Computed values

compound & space group & system & method & remark & conduction-band effective mass [mₑ] \\
\hline
BaB$_{2}$ZrO$_{6}$ & R-3, rhombohedral & - & PW91 & - & 1.33 \\
ordered Zr$_{0.5}$Ti$_{0.5}$O$_{2}$ & P2$_{1}$/m, monoclinic & at 6 GPa & GLLB-SC & doubtful: the cell's symmetry or starting geometry may have kept it from a lower structure & 1.50 \\
NaLiS2 & P63/mmc & +1.5% biaxial strain in the (0001) plane & WC & - & 0.40 \\
GaTaC$_{2}$ & P6$_{3}$mc, hexagonal & - & DFT-PBE & - & 0.41 \\